Simulation summary

Compound; Space group; Theory; Energy of formation [eV/atom]
Ba2V3O9; P21; r²SCAN; -2.96
Co2NiGe2; Pmma; r²SCAN; -0.12